Calculated properties

Within harmonic transition-state theory on RPBE//rev-vdW-DF2, the dissociation step CH3NH(a) → CH3(a) + NH(a) on the Si-terminated C49-TiSi2(021) slab (bulk cell with a < c < b) is found to have a log10 of the forward rate constant in s⁻¹ (200 °C) of -9.2, a log10 of the forward rate constant in s⁻¹ (300 °C) of -5.2, a log10 of the forward rate constant in s⁻¹ (400 °C) of -2.3 and a log10 of the backward rate constant in s⁻¹ (300 °C, per site at unit coverages) of -10.4.